Computed values

Crystal & System & Theory & Remark & N-H bond length (charge state 0) [Å] & Harmonic N-H stretch wavenumber (charge state 0) [cm-1] & Anharmonic N-H stretch wavenumber (charge state 0) [cm-1] & Harmonic N-D stretch wavenumber (charge state 0) [cm-1] & Anharmonic N-D stretch wavenumber (charge state 0) [cm-1] \\
\hline
•N≡Ga3 dangling bond with an added H, near the interface of Si$_3$N$_4$ on polar-face GaN & 1.0 Å from the Si$_3$N$_4$/N-face GaN(000$\bar{1}$) interface (interface 2), on the GaN side & r²SCAN & one site in one model; this method missed its lab check & 1.024 & 3379 & 3218 & 2469 & 2383 \\